Crystal; Case; Method; Remark; Result
Si; Al_Si-Au_Si associate, charge +1, spin 1/2, about Cs symmetry, nucleus: Si with 3 Si at 2.34 to 2.36 Å and 1 Au at 2.42 Å, with the most spin; r2SCAN on HSE06 geometries; -; net spin within the atom's Voronoi cell 0.189 electrons
reaction Rh(hfac)* → Rh* + hfac* on Rh(211); hfac: hexafluoroacetylacetonate; r2SCAN+rVV10//rev-vdW-DF2; "this method puts whole depositions too far uphill; the slab's lower magnetic state isn't used"; surface reaction energy ΔE, each adsorbate in its own cell -0.07 eV
interstitial N at the metastable form of the coincidence interface of Si-terminated NiSi2(111) with N-terminated TiN(111); one solute per 0.88 nm² of interface, lattice-matched at 7:12 surface cells with a 10.9° twist, mismatch strain of -2.8% and -2.8% taken up by TiN; r²SCAN; "this method missed its lab check; an idealized interface, with no sites tried inside the TiN; the clean interface may be only metastable; the conductor would break within itself first; the fracture surfaces are metastable"; "Rice-Wang strengthening energy per solute atom (positive = strengthening, negative = embrittling), solute remaining on the TiN surface 0.59 eV; change in work of separation per unit area, solute on the TiN fracture surface 0.11 J m⁻²"
zinc-blende SiC (3C, F-43m) with 6.25% Sb substitution on the Si sublattice (3.0×10²¹ dopants/cm³); regularly spaced neutral dopants, constrained to the pristine r2SCAN cell, no SO coupling; HSE06 on r2SCAN geometries; this method missed its lab check; calculated ΔEg on doping (host-like band edges) -0.116 eV